DFT results

When AuCuSn2 in P-3m1 (under uniaxial strain of -3% in the [0001] direction) is calculated with DFT (PBEsol), the calculated band gap is 0.00 eV.

We ran DFT (PBEsol) on HfZr2Ni3Al3 in Amm2 (+2.25% biaxial strain in (001), no Poisson relaxation) and found that its calculated band gap is 0.00 eV.

When Ti4Ir5Ni in P4/mmm is calculated with RPBE, the calculated band gap is 0.00 eV.

We ran HSE06@PBE on ordered Cd0.5Zn0.5S0.75Se0.25 in P3m1 (under uniaxial strain of +1% in the [0001] direction) and found that its calculated band gap is 2.13 eV.